First-principles data

Al3BN3Sb (space group Amm2, No. 38) by PBEsol → energy of formation -0.61 eV per atom